compound & space group & case & method & remark & result \\
\hline
Ru on Al's site in a stack of amorphous Al2O3 between Ru(0001) electrodes & - & site coordinated to 3 O and 2 Ru, 2.0 Å from the electrode's surface plane at interface 1, 10.5×10¹³ cm⁻² & HSE06 hybrid DFT & one site in one model; includes a false magnetism of the electrode; far spins add noise; a hybrid's energy for a metal is a doubtful reference; not checked against measurements & formation energy at the electrode's Fermi level (against hcp Ru and fcc Al) 4.63 eV \\
the gas-phase protolysis SiH2Cl2 + HN(CH3)2 → SiH2ClN(CH3)2 + HCl & - & - & ωB97X-D3(BJ) & - & Si-N distance (new bond, first product) 1.70 Å; MBO of the newly formed Si–N bond in product 1 1.21; Hirshfeld atomic charge of silicon in product 1 0.36 e; distance between the newly bonded H and Cl atoms in the second product 1.28 Å; H–Cl Mayer bond order in the second product (new bond) 0.99 \\
(Ca, Ta)-codoped w-GaN with Ca on 33.3% and Ta on 16.7% of cation sites & - & σ = 0, monodomain, single SQS configuration, Ga$_{24}$Ca$_{16}$Ta$_8$N$_{48}$ & DFT-LDA & not checked against measurements; functionals disagree widely & piezoelectric coefficient e$_{33}$ 1.85 C m⁻² \\
amorphous Hf2Si2O5N2 & - & reaction Hf-O + H2O → Hf-OH + H-O of one molecule with one Hf-O bond, at one 2.11 Å bond picked as typical, with the attacked Hf bonded to 4 O and 2 N, and the leaving O to 1 Si and 2 Hf at angles of 97° and 100° to the bond & transition-state theory on r2SCAN+rVV10 & not checked against measurements; a learned potential made the glass; other bonds change too; the search is unsure in glasses with a metal; includes the molecule's move from another atom, where it may react more easily; rough, as the saddle's unstable mode wasn't resolved; the attacked bond doesn't fully break; a higher saddle may lie on the way; no tunnelling or back reaction & log10 of the rate constant in s⁻¹ from the pre-reaction complex at 400 °C -0.5; log10 of the rate constant in s⁻¹ from the pre-reaction complex at 900 °C 5.1 \\
4H-SiC & - & antisite C on the Si sublattice paired with Mg replacing Si (C$_\text{Si}$–Mg$_\text{Si}$), 4H polytype, charge 0, C1 but nearly Cs symmetry, local vibrational mode: the 2nd highest of 4 & r2SCAN meta-GGA & the ground state's spin is unsure; may lie within the host's longitudinal optical band & harmonic vibrational wavenumber 973 cm⁻¹ \\
the reaction Ru(acac)* → Ru* + acac* on Ru(10-15) & - & acac: acetylacetonate & harmonic transition-state theory on r2SCAN+rVV10//rev-vdW-DF2 & the same calculation in rev-vdW-DF2 missed its lab check on barriers & base-10 logarithm of the forward reaction rate constant in s⁻¹ at 200 °C 6.1; base-10 logarithm of the forward reaction rate constant in s⁻¹ at 300 °C 7.2; base-10 logarithm of the forward reaction rate constant in s⁻¹ at 400 °C 8.0; 300 °C reverse rate constant per site at unit coverages, log10(k/s⁻¹) 6.6 \\
beta-Ga$_2$O$_3$ & - & H in an interstitial position (H$_\text{i}$), q = +1 & r2SCAN meta-GGA & - & minimum principal value of the onsite force-constant tensor Φ$_{ii}$ of the hydrogen atom 6.9 eV/Å²; middle eigenvalue of the on-site force-constant matrix of H 7.2 eV/Å²; largest eigenvalue of the on-site force-constant matrix of H 11.0 eV/Å² \\
cubic BP & - & O replacing P (O$_\text{P}$), charge-neutral paramagnetic centers with 1 unpaired electron, N$_{def}$ = 1×10^20 cm^-3 & PBEsol (partly with r2SCAN force constants) + T-matrix and Boltzmann transport & the same calculation in r2SCAN missed its lab check; leaves out scattering by the defect's spin or reorientation; from a small supercell, whose images affect the defect strongly & average inverse phonon lifetime due to defects at 1.5 THz 0.089 ns⁻¹; average inverse phonon lifetime due to defects at 2 THz 0.28 ns⁻¹; average inverse phonon lifetime due to defects at 3 THz 1.5 ns⁻¹; average inverse phonon lifetime due to defects at 4 THz 5.5 ns⁻¹; average inverse phonon lifetime due to defects at 6 THz 42 ns⁻¹; average inverse phonon lifetime due to defects at 8 THz 61 ns⁻¹ \\
P21/c Hf$_{0.5}$Zr$_{0.5}$O$_2$ with 6.25% of the cations replaced by Sm, charge-balanced by O vacancies at 1.56% site concentration & - & zero stress, one Hf$_{15}$Zr$_{15}$Sm$_2$O$_{63}$ special quasirandom structure (SQS) & r2SCAN+rVV10 & - & Sm effective coordination number 6.8; mean bond length of samarium atoms 2.314 Å; Hf effective coordination number 6.6; mean bond length of hafnium atoms 2.124 Å; Zr effective coordination number 6.6; mean bond length of zirconium atoms 2.139 Å \\
gas-phase proton-transfer reaction TaI$_5$ + N$_2$H$_4$ → Ta(NH$_2$NH)I$_4$ + HI & - & - & transition-state theory with Eckart tunneling on ωB97M-V//ωB97X-D3(BJ) & this method missed its lab check on rates; overstated, as the saddle lies below the reactants & log10(k$_∞$/cm³ molecule⁻¹ s⁻¹) at 100 °C -9.9; log10(k$_∞$/cm³ molecule⁻¹ s⁻¹) at 200 °C -11.0; log10(k$_∞$/cm³ molecule⁻¹ s⁻¹) at 300 °C -11.8; log10(k$_∞$/cm³ molecule⁻¹ s⁻¹) at 400 °C -12.3 \\
the reaction SiH3SiH2* → SiH3* + SiH2* on Co/Si-terminated CoSi(100) & - & - & harmonic transition-state theory on optB88-vdW//rev-vdW-DF2 & the same calculation in rev-vdW-DF2 missed its lab check on barriers; the saddle has no imaginary mode on a rigid slab & base-10 logarithm of the forward reaction rate constant in s⁻¹ at 200 °C 9.0; base-10 logarithm of the forward reaction rate constant in s⁻¹ at 300 °C 9.6; base-10 logarithm of the forward reaction rate constant in s⁻¹ at 400 °C 10.1; 300 °C reverse rate constant per site at unit coverages, log10(k/s⁻¹) 12.6 \\
clean W-terminated WC(0001) surface with an adsorbed Cu_2 cluster & - & lowest-energy geometry found, no chemical reaction with the support & r2SCAN+rVV10 & this method missed its lab check & E$_b$/n relative to isolated adatoms (positive = attractive) 0.01 eV; detachment energy of one atom to an isolated adatom 0.01 eV; excess energy per atom relative to the bulk metal 0.31 eV; average energy per atom needed to remove all atoms of the cluster from the surface to vacuum as free atoms 3.83 eV \\
amorphous gallium-zinc oxide (1:2 Ga:Zn) & - & Zn atom (neighbours O at 1.93, 1.95 and 1.96 Å; H at 1.68 Å; nearest metal Zn at 2.89 Å; 1.68 Å from the defect) at interstitial H (charge 0; as H on metal; nearest metals Zn at 1.7 Å, Zn at 1.9 Å, Ga at 2.9 Å, Zn at 3.6 Å and Ga at 3.7 Å) & HSE06 on r2SCAN geometries & a learned potential made the glass; the structure isn't a minimum in HSE06; this form is never the stable one in HSE06 & integrated s spin density within the atom's PAW sphere -0.013 electrons; p-projected spin density integrated over the atomic PAW sphere 0.020 electrons; on-site d spin population (PAW sphere) 0.080 electrons \\
diamond cubic Si & Fd-3m, cubic & substitutional Sn impurity paired with the Si self-interstitial (Sn$_\text{Si}$–Si$_\text{i}$), charge +1, spin 1/2, about Cs symmetry, nucleus: Si with 4 Si at 2.35 to 2.44 Å and 1 Sn at 2.68 Å, 2.43 Å from the atom with the most spin, mean of 2 alike & PBEsol on HSE06 geometries & this charge is never the stable one & atomic spin population (Voronoi partitioning) 0.033 electrons \\
bcc W & - & substitutional Co impurity (Co$_\text{W}$) & GGA-PBEsol & this method missed its lab check & principal value of the isotropic elastic dipole tensor, P (positive = expansive) -7.9 eV \\
amorphous In-Ga-Zn-O (In:Ga:Zn = 10:1:1) & - & O atom (bonded to 3 In at 2.00 to 2.18 Å), quenched, defect-free, sample ID 1 & HSE06 on r2SCAN geometries & such values missed their lab check; a learned potential made the glass & nuclear quadrupole coupling constant C_Q of ¹⁷O 4.04 MHz \\
amorphous In-Ga-Zn oxide (In:Ga:Zn = 1:3:6) & - & Ga atom (neighbours O at 1.82, 1.84 and 1.85 Å; H at 1.70 Å; nearest metal Zn at 2.95 Å; 1.7 Å from the defect) at an O vacancy holding one H (charge +1; as H on metal; the missing O was bonded to 1 In, 1 Ga and 2 Zn; nearest metals Ga at 1.9 Å, Zn at 2.0 Å, Zn at 2.4 Å, In at 2.8 Å and Zn at 3.6 Å) & HSE06 on r2SCAN geometries & such values missed their lab check; a learned potential made the glass & ⁷¹Ga NMR quadrupolar coupling parameter C_Q 26.3 MHz; quadrupolar asymmetry parameter η$_Q$ 0.16 \\
cubic AlAs & - & Ga replacing Al (Ga$_\text{Al}$), charge state q = 0 & HSE06 (partly with r2SCAN force constants) + T-matrix and Boltzmann transport & the same calculation in r2SCAN missed its lab check & κ$_{ph}$ (T = 300 K, n$_{def}$ = 1 × 10¹⁷ cm⁻³) 100 W/m-K; lattice thermal conductivity (LTC) with 1 × 10^18 defects/cm^3 at T = 300 K 99.1 W/m-K; phonon thermal conductivity at 300 K and a defect density of 1 × 10¹⁹ cm⁻³ 91.5 W/m-K; phononic thermal conductivity at 300 K with 1 × 10²⁰ defects per cubic centimeter 59.9 W/m-K; κ$_{lat}$(300 K) at a defect concentration of 1×10²¹ cm⁻³ 25.6 W/m-K \\
gas-phase reaction HfCp2(NH2)2 → HfCp2(NH2) + NH2 & - & - & a collision-limit estimate on r2SCAN-D4//PBE0-D3(BJ) & not checked against measurements & common logarithm of an upper bound on the high-pressure-limit rate constant in s⁻¹ at 200 °C -19.6; common logarithm of an upper bound on the high-pressure-limit rate constant in s⁻¹ at 300 °C -13.1; common logarithm of an upper bound on the high-pressure-limit rate constant in s⁻¹ at 400 °C -8.6 \\
gas-phase dissociation ScCl3(NHMe2)⁺ (in loosely held pieces) → ScCl2(NHMe2)⁺ + Cl & - & - & ωB97M-V//ωB97X-D3(BJ) & not checked against measurements & energy change on dissociation at 0 K 1.83 eV \\
oxygen-vacancy–fluorine complex near the amorphous SiO$_2$/amorphous InGaZnO$_4$ interface (model no. 2) & - & 1.7 Å deep in a-SiO$_2$, measured from interface 1 & TASK & one site in one model; shallow levels aren't counted; a nearby site is lower; a lower state of another sort isn't counted; includes a wider rearrangement of the stack & stable charge state at the a-InGaZnO$_4$ VBM 1 e; stable charge state with the Fermi level at the conduction band minimum of a-InGaZnO$_4$ -1 e \\
interstitial F in a stack of amorphous HfO$_2$ sandwiched between W(110) electrodes, with an excess of 6.2 O per nm² & - & at interface 1, 2.2 Å away from the last atomic plane of the electrode, 8.8×10¹³ cm⁻² & LAK & one site in one model; not checked against measurements & defect formation energy, E$_F$ set by the metal electrode, μ from the total energy of the F$_2$ molecule -4.19 eV \\
oxygen vacancy near the Al$_2$O$_3$/GaN(0001) interface & - & amorphous Al$_2$O$_3$ on GaN(0001) (Ga face), interface no. 1, 3.6 Å from the interface into the Al$_2$O$_3$, site with 3 Al nearest neighbours & TASK & one site in one model; a lower structure may be missing; the same calculation in HSE06 missed its lab check & U_eff (q = +1) -0.03 eV \\
dissociation of Mo(cyclo[CCHCHCHCHCH])* into Mo* and cyclo[CCHCHCHCHCH]* on the Si-terminated Mo$_3$Si(110) surface & - & - & rev-vdW-DF2 & this method missed its lab check; no saddle was found on the path & energy of the highest point on the proposed path relative to the adsorbed reactant 1.56 eV \\